{"compound": "alpha-cristobalite SiO₂", "system": "Bi dopant on a Si site (Bi_Si), 1 of 8 replaced", "method": "SCAN", "net spin magnetic moment per cell [μ_B]": 1, "maximum site-projected spin moment [μ_B]": 0.274}
{"compound": "Fe3SSe2", "space_group": "P3m1", "system": "sheet, 1 layer", "method": "DFT-LDA", "remark": "doubtful", "density of states N(E) averaged over approximately EF ± 0.2 eV [states/eV per atom]": 1.203, "maximum site-projected spin moment [μ_B]": 2.232}
{"compound": "rhombohedral Si₂CSn", "space_group": "R3m, No. 160", "method": "HSE06 hybrid DFT", "theoretical largest eigenvalue gap in the neighborhood of the Fermi level [eV]": 0.302, "theoretical gap between the highest occupied and lowest unoccupied levels [eV]": 0.302}
{"compound": "triclinic ordered Cd₀.₅Zn₀.₅Te", "space_group": "P1, No. 1", "system": "Sb dopant on a Zn site (Sb_Zn) (site 2 of 2), 1 of 8 replaced", "method": "DFT (PBEsol)", "substitutional energy [eV]": 2.3}